Ru thermal ALD on a substrate of Ru(0001) (pulse sequence: Ru(1,5-COD)(CO)3, O2) (doses: 10 Pa for 2 s then 100 Pa for 10 s, with 5 s purges, cod: 1,5-cyclooctadiene) was studied in a mean-field microkinetic model on rev-vdW-DF2 (worse than guessing on published processes) (remark: this model missed its lab check; the model has no sink for the precursor's carbon, so any that stays limits growth; rests on which adsorbates are assumed to crowd each other; the precursor may go on decomposing, so the real window may end far lower; the film may be impure; near this end, the cycles swing, perhaps falsely, and their mean is taken), where its onset temperature of the ALD window in a scan from 50 to 400 °C equals 350 °C.
thermal ALD of Ir on Ir(111) using Ir(CH2CHCH2)3 and H2O (doses: 10 Pa for 2 s then 100 Pa for 10 s, with 5 s purges) was studied in a mean-field microkinetic model on r²SCAN+rVV10//rev-vdW-DF2 (worse than guessing on published processes) (remark: this model missed its lab check; the precursor already loosens a ligand as it lands; the model has no sink for the precursor's carbon, so any that stays limits growth), where its onset temperature of the ALD window in a scan from 50 to 400 °C equals 250 °C.
thermal ALD of Mo on Mo(110) from Mo(CH2CHCH2)4, then O2, then H2 (doses: 10 Pa for 2 s then 100 Pa for 10 s then 100 Pa for 10 s, with 5 s purges) was studied in a mean-field microkinetic model on rev-vdW-DF2 (worse than guessing on published processes) (remark: this model missed its lab check; the precursor already loosens a ligand as it lands; the model has no sink for the precursor's carbon, so any that stays limits growth; saturation is unsure, as dense layers rebuild the surface; rests on which adsorbates are assumed to crowd each other; the precursor may go on decomposing, so the real window may end far lower; the film may be impure), where its onset temperature of the ALD window in a scan from 50 to 400 °C equals 300 °C.
Within a mean-field microkinetic model on r²SCAN+rVV10//rev-vdW-DF2 (worse than guessing on published processes), thermal ALD of Rh on Rh(111) from Rh(CH2CHCH2)(CO)2, then O2, then NH3 (doses: 10 Pa for 2 s then 100 Pa for 10 s then 100 Pa for 10 s, with 5 s purges) (remark: this model missed its lab check; depends on steps whose barriers are unknown; the model has no sink for the precursor's carbon, so any that stays limits growth; the slab's lower magnetic state isn't used) is found to have an onset temperature of the ALD window in a scan from 50 to 400 °C of 225 °C.
thermal ALD of TaN on N-terminated ε-TaN(10-11) from TaF5, then NH3, then H2 (doses: 10 Pa for 2 s then 100 Pa for 10 s then 100 Pa for 10 s, with 5 s purges) was studied in a mean-field microkinetic model on r²SCAN+rVV10//rev-vdW-DF2 (worse than guessing on published processes) (remark: this model missed its lab check; the model lacks some of a nitride's states, so a lack of growth may be false; a dose's limit may be the assumed depth at some temperatures), where its onset temperature of the ALD window in a scan from 50 to 400 °C equals 375 °C and its highest temperature of the ALD window, scanned from 50 to 400 °C equals 400 °C.
RhSi thermal ALD with sequential [RhCl(PF3)2]2 and Si3H8 pulses on Si-terminated RhSi(011) (MnP-type cell with b < a < c) (doses: 10 Pa for 2 s then 100 Pa for 10 s, with 5 s purges) was studied in a mean-field microkinetic model on optB88-vdW//rev-vdW-DF2 (worse than guessing on published processes) (remark: this model missed its lab check; growth from the precursor alone may be false; some by-products' volatility is assumed; saturation is unsure, as dense layers rebuild the surface; a dose's limit may be the assumed depth at some temperatures), where its onset temperature of the ALD window in a scan from 50 to 400 °C equals 325 °C and its highest temperature of the ALD window, scanned from 50 to 400 °C equals 350 °C.
Within a mean-field microkinetic model on rev-vdW-DF2 (worse than guessing on published processes), thermal ALD of MoSi2 on Si-terminated tetragonal MoSi2(112) from Mo(N(CH3)2)4, then Si2H6 (doses: 10 Pa for 2 s then 100 Pa for 10 s, with 5 s purges) (remark: this model missed its lab check; growth from the precursor alone may be false; the model has no sink for the precursor's carbon, so any that stays limits growth; saturation is unsure, as dense layers rebuild the surface; rests on which adsorbates are assumed to crowd each other; the film may be impure) is found to have an onset temperature of the ALD window in a scan from 50 to 400 °C of 150 °C.